| Crystal | Symmetry | Theory | Optical reflectivity at a wavelength of 589 nm [%] | Real part of the complex refractive index at 589 nm | Imaginary refractive index (589 nm) | Real part of the complex refractive index at 193 nm | Imaginary refractive index (193 nm) |
|---|---|---|---|---|---|---|---|
| Pb3Se4 | No. 55 | TPSS | 34.18 | 3.607 | 0.833 | 0.935 | 1.805 |